A C atom (bonded to 3 H and N; one of 2 alike) of intact adsorbed SiMe3(NMe2) on clean Ir(111) (adsorption density 0.98 nm⁻²) was studied in r2SCAN ΔSCF on r2SCAN+rVV10 geometries (remark: its lab check passed, but had no case like this), where its core-level C 1s binding energy (from the Fermi level, calibrated to one measured line) equals 285.10 eV. Within rev-vdW-DF2, atomic nitrogen adsorbed as a layer on Si-terminated Mo5Si3(110) (slab cell with a surface area of 1.01 nm²) (remark: the surface itself rearranges; lies above a mixture of thinner and denser layers in rev-vdW-DF2) is found to have a work function (16.9 per nm²) of 5.57 eV and a mean Bader charge per adsorbate (16.9 per nm²) of -1.84 e. Within LAK on r2SCAN geometries, a Zn atom (bonded to 4 O; 2.73 Å from the defect) at interstitial H (charge +1; as a hydroxyl; nearest metals Ga at 2.4 Å, In at 2.6 Å, In at 2.6 Å, Zn at 2.7 Å and Zn at 2.9 Å) in amorphous InGaZnO_x (In/Ga/Zn molar ratio 1/3/6) (remark: such values missed their lab check; a learned potential made the glass) is found to have a quadrupole coupling C_Q of ⁶⁷Zn of -19.3 MHz. Within CCSD(T)//ωB97X-D3(BJ), gaseous AlPhCl (name: chloro(phenyl)aluminium) (remark: not checked against measurements) is found to have a vertical ionization energy of 7.70 eV, an adiabatic ionization energy of 6.82 eV, a vertical electron affinity of 1.39 eV, an adiabatic electron affinity of 1.85 eV and an anion vertical detachment energy of 2.25 eV. The point defect F_O in baddeleyite-type hafnium dioxide (charge 0, spin 1/2, on the O site with 3 Hf at a mean 2.08 Å, about C1 symmetry, nucleus: Hf with 7 O at 2.05 to 2.24 Å, 3.38 Å from the atom with the most spin) was studied in DD-PBE0 on HSE06 geometries (remark: hardly checked against measurements for such a metal; the orbital term is left out, and may be large; the isotropic part lacks core polarization), where its isotropic ¹⁷⁷Hf hyperfine coupling a equals 19.4 MHz and its axial ¹⁷⁷Hf hyperfine coupling b (A∥ = a + 2b) equals -1.00 MHz. antipolar orthorhombic Pbca ZrO2 with a bismuth cation fraction of 18.8% and a compensating oxygen-vacancy concentration of 4.69% of O sites (cell and ions relaxed to zero stress, single Zr26Bi6O61 SQS cell) was studied in LDA (remark: not checked against measurements), where its calculated band gap (counting any defect levels) equals 2.21 eV. Within vdW-DF2, Br adatom on a bare W(110) slab (0.88/nm² coverage) is found to have a shortest bond from adsorbate Br to surface W of 2.73 Å. Within rev-vdW-DF2//r2SCAN+rVV10, the reaction [CH3O]* + Ru(tmm)(CO)3 → [CH3O]Ru(tmm)(CO)2* + CO (Ru(tmm)(CO)3 = tricarbonyl(trimethylenemethane)ruthenium) at a full inhibitor layer of trimethoxy(propyl)silane (bound by Si(nPr)(OMe)3 → SiC5H13O2* + CH3O*; 1.7 per nm²), less one molecule per cell, on bare TiN(100) (1.78 nm² cell) (remark: not checked against measurements) is found to have a reaction energy (from the separated reactants to the adsorbed products) of 0.35 eV and a reaction energy (from the separated reactants to the separated products) of 0.62 eV.